First-principles data

When trigonal Ga2Mn2Si (space group P-3m1) (biaxial ε_∥ = -1%, (0001) plane) is calculated with PBEsol+DMFT, the largest long-lived d-shell local moment in the paramagnetic state is 1.365 Bohr magnetons, the largest instantaneous d-shell magnetic moment is 2.297 Bohr magnetons and the mass enhancement factor is 2.939.
We ran PBEsol+DMFT on Cu2RhCo4Ni (space group P4/mmm) (on the lattice of Ir2RhCo4Ni) and found that its largest long-lived d-shell local moment in the paramagnetic state is 1.287 Bohr magnetons, its largest instantaneous d-shell magnetic moment is 1.763 Bohr magnetons and its mass enhancement factor is 3.397.
When tetragonal Co6SbSi (space group P4/mmm) (under uniaxial strain of -1.5% in the [001] direction) is calculated with PBEsol+DMFT, the largest long-lived d-shell local moment in the paramagnetic state is 0.593 Bohr magnetons, the largest instantaneous d-shell magnetic moment is 1.520 Bohr magnetons and the mass enhancement factor is 1.736.
When orthorhombic FeGa2 (space group Fddd) is calculated with PBEsol+DMFT, the largest long-lived d-shell local moment in the paramagnetic state is 0.169 Bohr magnetons and the largest instantaneous d-shell magnetic moment is 1.761 Bohr magnetons.